First-principles data

Formula & Case & Method & Remark & Result \\
\hline
Sc/Ta co-substituted Pca2₁ HfO$_{2}$ (Sc on 3.12% of cation sites, Ta on 3.12% of cation sites) & zero stress, single Hf$_{30}$ScTaO$_{64}$ SQS cell, homogeneous polarization switching with polar and spacer layers interchanged & DFT (PBEsol) & not checked against measurements & polarization switching barrier 83.7 meV per formula unit; energy of the polarization-reversed state with respect to the starting state, for a fixed dopant arrangement -0.1 meV per formula unit; P$_{s}$ = ΔP/2 along the c axis 54.4 μC cm⁻² \\
wurtzite-type ZnO with magnesium substituted on 33.3% of the cation sites & uniform switching path through layered-hexagonal, (0001) film, ε$_{biax}$ = +3%, one quasirandom Zn$_{32}$Mg$_{16}$O$_{48}$ cell & HSE06 on r2SCAN+rVV10 geometries & not checked against measurements & polarization switching barrier 91.6 meV per formula unit \\
wurtzite-type AlN with lutetium substituted on 33.3% of the cation sites & (0001)-oriented film at -3% biaxial strain, single Al$_{32}$Lu$_{16}$N$_{48}$ special quasirandom structure, lowest unconstrained polarization-switching path found for 48 formula units & DFT (PBEsol) & not checked against measurements & polarization switching barrier 50.6 meV per formula unit \\
wurtzite AlN with Sc on 33.3% of the cation sites & (0001) film at +2% biaxial strain, one quasi-random Al32Sc16N48 cell, lowest unconstrained path found for polarization reversal in 48 formula units & HSE06 on r2SCAN+rVV10 geometries & not checked against measurements & polarization switching barrier 50.8 meV per formula unit \\
polar orthorhombic (Pca21) HfO2 with Nd on 12.5% of the cation sites and compensating vacancies on 3.12% of the O sites & stress-free, one quasi-random Hf28Nd4O62 cell, uniform polarization reversal with oxygen crossing the cation planes, through Pbcm & DFT (PBEsol) & not checked against measurements; the polar phase is strongly distorted; includes an atom's hop to another site & polarization switching barrier 184.7 meV per formula unit; energy of the polarization-reversed state with respect to the starting state, for a fixed dopant arrangement 25.7 meV per formula unit; P$_{s}$ = ΔP/2 along the c axis 75.3 μC cm⁻² \\
Ge-substituted Pca2₁ Hf$_{0.5}$Zr$_{0.5}$O$_{2}$, 3.12% of cation sites & σ = 0, Zr$_{16}$Hf$_{15}$GeO$_{64}$ SQS (one configuration), homogeneous P reversal through Pbcm, O anions traversing the metal planes & HSE06 on r2SCAN+rVV10 geometries & not checked against measurements & polarization switching barrier 185.7 meV per formula unit \\
polar orthorhombic (Pca21) ZrO2 with Ga on 6.25% of the cation sites and Ta on 6.25% of the cation sites & stress-free, one quasi-random Zr28Ga2Ta2O64 cell, uniform polarization reversal with the polar and spacer layers swapping roles & HSE06 on r2SCAN+rVV10 geometries & not checked against measurements; the band's highest image may be no saddle; may be too low, as this method's own top may lie elsewhere; another path to the same state is lower & polarization switching barrier 13.3 meV per formula unit \\
polar orthorhombic (Pca21) ZrO2 with Ga on 6.25% of the cation sites and F on 3.12% of the anion sites & stress-free, one quasi-random Zr30Ga2O62F2 cell, uniform polarization reversal with oxygen crossing the cation planes, through Pbcm & DFT-LDA & not checked against measurements & polarization switching barrier 117.6 meV per formula unit; energy of the polarization-reversed state with respect to the starting state, for a fixed dopant arrangement 0.3 meV per formula unit; P$_{s}$ = ΔP/2 along the c axis 69.7 μC cm⁻² \\
wurtzite-type Al$_{0.67}$Sc$_{0.33}$N with gallium substituted on 16.7% of the cation sites & (0001)-oriented film at +3% biaxial strain, single Al$_{24}$Sc$_{16}$Ga$_{8}$N$_{48}$ special quasirandom structure, lowest unconstrained polarization-switching path found for 48 formula units & HSE06 on r2SCAN+rVV10 geometries & not checked against measurements & polarization switching barrier 49.7 meV per formula unit \\
wurtzite AlN with Be on 2.08% of the cation sites and O on 2.08% of the anion sites & stress-free, one quasi-random Al47BeN47O cell, lowest unconstrained path found for polarization reversal in 48 formula units & r2SCAN+rVV10 & not checked against measurements & polarization switching barrier 91.1 meV per formula unit \\
Si-substituted Pca2₁ HfO$_{2}$, 6.25% of cation sites & film orientation (111), biaxial strain +1%, one Hf$_{30}$Si$_{2}$O$_{64}$ SQS, switching path: uniform, polar ↔ spacer layer swap & r2SCAN meta-GGA & not checked against measurements & polarization switching barrier 11.3 meV per formula unit; energy of the polarization-reversed state with respect to the starting state, for a fixed dopant arrangement 0.0 meV per formula unit; P$_{s}$ = ΔP/2 along the c axis 33.5 μC cm⁻² \\
wurtzite-type Al$_{0.83}$Sc$_{0.17}$N with indium substituted on 16.7% of the cation sites & σ = 0, Al$_{32}$Sc$_{8}$In$_{8}$N$_{48}$ SQS (one configuration), homogeneous P reversal, wurtzite → h-BN-like → inverted wurtzite & HSE06 on r2SCAN+rVV10 geometries & not checked against measurements & polarization switching barrier 218.4 meV per formula unit \\
cation–anion codoped Pca2₁ Hf$_{0.5}$Zr$_{0.5}$O$_{2}$ (Y on 6.25% of cation sites, F on 3.12% of anion sites) & zero stress, one Hf$_{15}$Zr$_{15}$Y$_{2}$O$_{62}$F$_{2}$ SQS supercell, best unconstrained minimum-energy path found for switching 32 f.u. & r2SCAN meta-GGA & not checked against measurements & polarization switching barrier 52.0 meV per formula unit \\
polar orthorhombic (Pca21) Hf0.5Zr0.5O2 with Ca on 3.12% of the cation sites and compensating vacancies on 1.56% of the O sites & (001) film at 0% biaxial strain, one quasi-random Zr16Hf15CaO63 cell, uniform polarization reversal through the tetragonal structure & DFT (PBEsol) & not checked against measurements & polarization switching barrier 48.0 meV per formula unit; energy of the polarization-reversed state with respect to the starting state, for a fixed dopant arrangement 15.7 meV per formula unit; P$_{s}$ = ΔP/2 along the c axis 49.6 μC cm⁻² \\
polar orthorhombic (Pca2_1) HfO$_{2}$, Al on 3.12% of cation sites, Gd on 3.12% of cation sites, compensating O vacancies on 1.56% of O sites & zero stress, single Hf$_{30}$AlGdO$_{63}$ SQS cell, homogeneous polarization switching with polar and spacer layers interchanged & r2SCAN meta-GGA & not checked against measurements; another path to the same state is lower & polarization switching barrier 58.5 meV per formula unit \\
aluminum-doped Hf$_{0.5}$Zr$_{0.5}$O$_{2}$ in the polar Pca2_1 phase, Al on 6.25% of cation sites with compensating V_O on 1.56% of O sites & -3% biaxially strained (001) film, disorder represented by a single Hf$_{15}$Zr$_{15}$Al$_{2}$O$_{63}$ SQS, concerted polarization flip along the tetragonal pathway & DFT-LDA & not checked against measurements & polarization switching barrier 66.3 meV per formula unit; energy of the polarization-reversed state with respect to the starting state, for a fixed dopant arrangement 43.8 meV per formula unit; P$_{s}$ = ΔP/2 along the c axis 55.5 μC cm⁻² \\